DFT-HSE06 predicts that H in an interstitial position in 2H-molybdenum diselenide (remark: a charge may not be stable; not checked against measurements) has a trap level Et − Ev (0/−1) of 1.41 eV and a trap depth Ec − Et (0/−1) of 0.00 eV.

rev-vdW-DF2//r2SCAN+rVV10 predicts that NH2 adsorbed on bare Si(100), with buckled dimers (p(2×2)) (coverage 0.85 per nm², intact) (remark: the same calculation in r2SCAN+rVV10 missed its lab check) has a ΔE_ads (negative means binding) of -3.62 eV.

HSE06 on r2SCAN geometries gives an In atom (neighbours O at 2.08, 2.12, 2.18, 2.20, 2.23 and 2.37 Å; nearest metal Zn at 3.15 Å; 2.9 Å from the defect) at interstitial H (charge +1; as a hydroxyl; nearest metals In at 2.4 Å, In at 2.8 Å, In at 2.8 Å, In at 2.9 Å and Ga at 3.0 Å) in amorphous In-Ga-Zn oxide (In:Ga:Zn = 4:1:1) (remark: such values missed their lab check, which had only other elements; a learned potential made the glass) a quadrupole coupling constant C_Q of ¹¹⁵In of -234 MHz and a ηQ of 0.78.

DFT-r2SCAN gives Pt substituting for Mo at the (110) stacking fault in tetragonal molybdenum disilicide (I4/mmm, #139) (one half-crystal displaced by 1/4[1-11] relative to the other) (remark: not checked against measurements) an E_seg at the site nearest the fault plane, negative for binding of 0.400 eV and a segregation energy at the lowest-energy site near the fault (negative = bound) of -0.113 eV.

B2GP-PLYP-D3(BJ)//ωB97X-D3(BJ) predicts that the gas-phase electron-impact dissociative ionization e + AsH2(SH) → AsH2⁺ + SH + 2e (remark: not checked against measurements) has a 0 K thermochemical threshold energy of 11.85 eV.

DFT-r2SCAN gives Si at the Σ5 symmetric tilt grain boundary with [001] tilt axis and (310) GB plane in bcc W (0.79 nm² per solute atom) (remark: only its sign was checked against measurements) a solute-induced change in the work of separation per solute atom in the Rice-Wang model, lowest-energy site on either fracture surface (negative = embrittling) of -1.63 eV and a change in work of separation per unit area (solute at its most stable site on either fracture surface) of -0.33 J/m2.

ωB97M-V/SMD//B3LYP-D4 predicts that B–N bond scission in B(OH)2-NHSiH3, a molecular model of SiBN, via acidic hydrolysis with H3O⁺ in water (plus 3 explicit H2O, etchant conc. 1 M, proceeding associatively) (remark: this method missed its lab check) has a Gibbs free energy of the reactant complex relative to the separated reactants at 25 °C of 32.7 kJ/mol, a ΔG‡(TS1) vs. separated reactants (B–O formation, 25 °C) of 48.4 kJ/mol, a Gibbs energy change from the separated reactants to the first intermediate (adduct) at 25 °C of 21.3 kJ/mol, a relative Gibbs energy of the adduct INT2 (25 °C, separated reactants as zero) of 33.4 kJ/mol, a Gibbs energy ΔG of the B–N bond-breaking transition state TS3 at 25 °C referenced to infinitely separated reactants of 41.1 kJ/mol and a product-complex free energy at 25 °C, referenced to the free reactants of -19.1 kJ/mol.

RPBE//rev-vdW-DF2 gives Rh(acac)2* + H* → Rh(acac)* + Hacac* on Rh(111) (Hacac: acetylacetone (enol), acac: acetylacetonate) (remark: only an estimate, as no saddle converged) an activation energy relative to the separately adsorbed reactants of 1.09 eV.

r2SCAN molecular dynamics predicts that one impact of a neutral 15 eV Ar atom on MoS2 monolayer (incident along the normal, aimed at a point 0.1 Å from the highest Mo atom, on a line that passes 1.77 Å from S at the top and 1.80 Å from S at the top, slab at 0 K, depths below the host's highest atom, negative above it) (remark: one trajectory, not a mean) has an instantaneous separation r between the projectile and its nearest neighbour at 75.4 fs of 2.82 angstrom, an instantaneous separation r between the projectile and its nearest neighbour at 93.7 fs of 2.95 angstrom, an instantaneous separation r between the projectile and its nearest neighbour at 109.1 fs of 3.31 angstrom and an instantaneous separation r between the projectile and its nearest neighbour at 123.8 fs of 3.93 angstrom.

r2SCAN-D4/SMD//B3LYP-D4 with no outer waters predicts that the aqueous equilibrium [Ga(H2O)6]³⁺ + NCS⁻ ⇌ [Ga(NCS)(H2O)5]²⁺ + H2O (ligand, in any protonation state: thiocyanate) (remark: the same calculation in ωB97M-V/SMD missed its lab check; the method's mean absolute error on like measurements is 8.8 log units) has a common logarithm of the equilibrium binding constant at 25 °C of 10.3.

DFT-r2SCAN predicts that a Ga atom (with a share of the trapped electrons; neighbours O at 1.85, 1.92 and 1.96 Å; nearest metal In at 2.76 Å; 1.69 Å from the defect) at an O vacancy (charge 0; the missing O was bonded to 1 In, 1 Ga and 2 Zn; nearest metals Ga at 1.7 Å, In at 1.8 Å, Zn at 2.5 Å, Zn at 2.6 Å and Ga at 3.4 Å) in amorphous InGaZnO4 quenched at 270 K/ps (remark: not checked against measurements; a learned potential made the glass; with the core hole its sign may differ) has a ΔEB(Ga 1s, initial state) with respect to the pristine-film Ga average of 0.16 eV and a Ga 1s BE shift (initial state only, same atom, defective minus pristine) of -0.01 eV.

B3LYP-D4/C-PCM gives the second intermediate in the aqueous cleavage of the Si-O bond of SiF3-OAs(OH)2 (a cluster model of arsenic-doped oxide) by H3PO4 (3 further explicit waters, etchant at 1 mol/L, associative path; at this point: adduct) an internuclear distance of the scissile Si–O bond to the leaving group of 1.716 angstrom.

LAK on r2SCAN geometries predicts that an O atom (neighbours Ga at 1.78 Å (which has 4 O), In at 2.06 Å (5 O); 2.62 Å from the defect) at interstitial H (charge -1; as H on metal; nearest metals In at 1.8 Å, In at 1.9 Å, Ga at 2.7 Å, Ga at 3.2 Å and In at 3.4 Å) in non-crystalline In–Ga–Zn oxide with [In]:[Ga]:[Zn] = 2:2:1 (remark: such values missed their lab check; a learned potential made the glass; usually not the lowest form at this charge) has a C_Q (e²qQ/h) of ¹⁷O of 4.32 MHz and a ηQ of 0.60.

r2SCAN ΔSCF on HSE06 geometries gives an O atom (bonded to 1 Si at 1.65 Å and 2 Al at 1.79 to 1.80 Å; 1.6 Å into the amorphous Al2O3 from the interface) in a stack of amorphous Al2O3 on amorphous SiO2 (remark: atoms' shifts narrowly missed their lab check; one small model of the interface) an O 1s CLS vs. mean BE inside a-Al2O3 of 1.31 eV.

ωB97M-V//r2SCAN+rVV10 gives the reaction Al(NH2)2* + F* + NH3(g) → Al(NH2)3* + HF(g) at a top Al atom (originally bonded to 5 F) on alpha-AlF3 (01-12), 5-fold coordinated site (1.92 nm² surface cell) (remark: not checked against measurements; a state may be metastable) a ΔE_uptake of the ligand of 1.39 eV.

r2SCAN+rVV10 predicts that the reaction SiMe2(nBu)(NMe2) → SiMe2(nBu)* + NMe2* (SiMe2(nBu)(NMe2) = butyl(dimethylamino)dimethylsilane) on bare (110) face of molybdenum (1.12 nm² supercell) (remark: not checked against measurements) has a reaction energy from the separated reactants to the adsorbed products, with the surface annealed of -2.38 eV.